ScCuAs2O7 [#5] by DFT-r2SCAN → bulk modulus B0 115 GPa
Sr4LaTi5O15 [C2/m] by r²SCAN+U → bulk modulus B0 190 GPa
VInF4 [#15] by r²SCAN+U → bulk modulus B0 34 GPa
Cr4MnAgSe8 [#216] by DFT-r2SCAN → bulk modulus B0 73 GPa
PdCa2N [#63] by DFT-r2SCAN → bulk modulus B0 62 GPa
HfLa2CaAs4 [#10] by r²SCAN+rVV10 → bulk modulus B0 78 GPa
Bi4Ni4Hf3 [#121] by DFT-r2SCAN → bulk modulus B0 108 GPa
NiCa2Ge3 [#69] by DFT-r2SCAN → bulk modulus B0 66 GPa